r2SCAN+rVV10 with HSE06 band edges gives the WSe2/SnSe vdW heterojunction a conduction band offset ΔEc (positive if lower in the bottom layer) of -0.346 eV.

r2SCAN+rVV10 with HSE06 band edges predicts that In2Se3-oct on BiI3 has a conduction band offset ΔEc (positive if lower in the bottom layer) of -0.711 eV.

r2SCAN+rVV10 with HSE06 band edges gives the ScOBr/SnSe2 vdW heterojunction a conduction band offset ΔEc (positive if lower in the bottom layer) of 1.77 eV.

r2SCAN+rVV10 with HSE06 band edges gives the MoSSe/In2Se3-tet vdW heterojunction a conduction band offset ΔEc (positive if lower in the bottom layer) of 0.342 eV.

r2SCAN+rVV10 with HSE06 band edges gives CH on PtTeSe a conduction band offset ΔEc (positive if lower in the bottom layer) of 3.38 eV.

r2SCAN+rVV10 with HSE06 band edges predicts that the MgI2/SbI3 vdW heterojunction has a conduction band offset ΔEc (positive if lower in the bottom layer) of 1.53 eV.

r2SCAN+rVV10 with HSE06 band edges gives PdS2 on In2Se3-up a conduction band offset ΔEc (positive if lower in the bottom layer) of 1.33 eV.

r2SCAN+rVV10 with HSE06 band edges gives PtTeS on WS2 a conduction band offset ΔEc (positive if lower in the bottom layer) of -1.41 eV.

r2SCAN+rVV10 with HSE06 band edges predicts that the CdCl2/In2Se3-up vdW heterojunction has a conduction band offset ΔEc (positive if lower in the bottom layer) of 1.84 eV.

r2SCAN+rVV10 with HSE06 band edges gives the InOBr/MgAl2Se4 vdW heterojunction a conduction band offset ΔEc (positive if lower in the bottom layer) of -1.07 eV.

r2SCAN+rVV10 with HSE06 band edges predicts that the MoSTe/antimonene vdW heterojunction has a conduction band offset ΔEc (positive if lower in the bottom layer) of 0.0708 eV.

r2SCAN+rVV10 with HSE06 band edges gives the GeS/ZrS3 vdW heterojunction a conduction band offset ΔEc (positive if lower in the bottom layer) of 1.49 eV.

r2SCAN+rVV10 with HSE06 band edges predicts that the TiNBr/SiH vdW heterojunction (remark: unreliable, as it has next to no gap) has a conduction band offset ΔEc (positive if lower in the bottom layer) of -2.37 eV.

r2SCAN+rVV10 with HSE06 band edges gives the YOBr/MoTe2 vdW heterojunction a conduction band offset ΔEc (positive if lower in the bottom layer) of 1.54 eV.

r2SCAN+rVV10 with HSE06 band edges gives the In2Se3-down/MgPSe3 vdW heterojunction a conduction band offset ΔEc (positive if lower in the bottom layer) of -0.433 eV.

r2SCAN+rVV10 with HSE06 band edges predicts that the AlOCl/GeI2 vdW heterojunction has a conduction band offset ΔEc (positive if lower in the bottom layer) of 2.19 eV.